wurtzite CdSe by PBE+D3 -> electron effective mass 0.06 m_e [experiment: electron mass 0.13 m_e (at Γ)]
HfO9Pb3Sn2 (space group Cmmm) by PBEsol (remark: doubtful) -> electron effective mass 0.30 m_e
Y2GeSiO7 (space group Cm) by PBE -> electron effective mass 0.48 m_e
GaInN2 (space group Cm) by LDA -> electron effective mass 0.09 m_e
alpha-Li2O, at 6 GPa by PBE -> electron effective mass 0.51 m_e
SrSnS3 (space group R3m) by GLLB-SC -> electron effective mass 0.27 m_e
Ge4HfN8Si (space group C2/m), uniaxial strain ε = -2.25% along [001] by PBEsol -> electron effective mass 0.26 m_e
rutile SnO2 (space group P42/mnm), -1.5% uniaxial strain along [001] by PBE -> electron effective mass 0.18 m_e [experiment: unstrained SnO2 (P42/mnm): electron mass 0.3 m_e (density-of-states)]